Computed values

Na2CsAs [Pmmn] | r2SCAN+rVV10 | theoretical min. direct gap: 0.66 eV